DFT results

Crystal  Case  Functional  Remark  Enthalpy at 298 K with respect to the infinitely separated reactants [kJ/mol]
reactant complex of the gas-phase reaction Hf(N(CH3)2)3Cp + SiH3NHSiH3 → Hf(N(SiH3)2)(N(CH3)2)2Cp + HN(CH3)2  singlet; second reactant: a molecular model of an imide bridge; surface modeled: silicon nitride  PBE0-D3(BJ)//ωB97X-D3(BJ)  not checked against measurements  -35.1
reactant complex of the gas-phase abstraction Cu(iPr-amd) + CH3 → Cu(CH3CH(CH2)NC(CH3)NCH(CH3)CH3) + CH4  doublet; iPr-amd: N,N'-diisopropylacetamidinate  r2SCAN-D4//ωB97X-D3(BJ)  not checked against measurements  -188.4